1. chalcopyrite ZnSnN2 [I-42d], at 5 GPa: r2SCAN+D3(BJ)-ATM atomic volume 13.0 A^3/atom